Compound & System & Theory & Remark & TS energy vs. gas-phase reactant [eV] \\
\hline
the reaction Ru(Me-amd)2(CO)2* → Ru(Me-amd)2(CO)* + CO* on Ru(10-15) precovered with 11.8 H per nm² & 1.69 nm² cell, Me-amd: N,N'-dimethylacetamidinate & rev-vdW-DF2 & this method missed its lab check on clean surfaces' barriers; any barrier to entering the layer is left out; DFT didn't follow the whole path & -3.81 \\
decomposition of surface-bound NH$_{3}$ to surface-bound NH$_{2}$ and H on Mo(321) with 9.0 coadsorbed CO per nm² & slab cell with a surface area of 1.11 nm² & optB88-vdW//rev-vdW-DF2 & the same calculation in rev-vdW-DF2 missed its lab check on clean surfaces' barriers; the layer has a lower arrangement that the search missed; the search may have missed a lower arrangement of the layer; any barrier to entering the layer is left out & -0.11 \\
reaction Rh(EtCp)(chd)* → Rh(chd)* + (EtCp)* on Rh(111) precovered with 10.2 H per nm² & 1.57 nm² cell, chd: 1,3-cyclohexadiene & optB88-vdW//rev-vdW-DF2 & the same calculation in rev-vdW-DF2 missed its lab check on clean surfaces' barriers; any barrier to entering the layer is left out; DFT didn't follow the whole path; the saddle is mainly another motion than the bond's breaking & -0.79 \\